Calculated properties

## BaGa$_{2}$O$_{4}$ (Fd-3m, No. 227)
r2SCAN results
mean electron effective mass: 0.30 electron masses

## ordered Ba$_{2}$Sn$_{0.5}$Ge$_{0.5}$O$_{4}$ (Pm, No. 6)
PBEsol results
mean electron effective mass: 0.45 electron masses

## OSiSr$_{3}$ (Imma, No. 74)
r2SCAN results
mean electron effective mass: 0.14 electron masses

## ClF$_{7}$H$_{4}$Na$_{4}$ (Cm, No. 8)
LDA results
mean electron effective mass: 0.55 electron masses

## Ba$_{2}$SSr$_{4}$Te$_{5}$ (P-1, No. 2)
HSE12s results
remark: doubtful
mean electron effective mass: 0.37 electron masses

## ordered In$_{0.8}$Ga$_{0.2}$P$_{0.8}$As$_{0.2}$ (I-4m2, No. 119)
HSE06 results
mean electron effective mass: 0.08 electron masses

## Y2LuScO6 (P-6m2)
SCAN+rVV10 results
mean electron effective mass: 0.92 electron masses

## Na2ZrCl6 (R-3), sheet, 1 layer
rVV10 results
remark: doubtful
mean electron effective mass: 2.47 electron masses

## CdGa$_{4}$P$_{4}$S (Cm, No. 8)
GAM results
mean electron effective mass: 0.18 electron masses

## Ir$_{2}$Sb$_{2}$TaY (Pmn2$_{1}$, No. 31)
SCAN+rVV10 results
remark: doubtful
mean electron effective mass: 0.71 electron masses

## ordered K$_{0.5}$Na$_{0.5}$RuO$_{3}$ (C2/c, No. 15)
HISS results
remark: not the ground state; doubtful
mean electron effective mass: 3.97 electron masses

## Hf3SnS8 (P2/m), sheet, 2 layers
HISS results
mean electron effective mass: 0.32 electron masses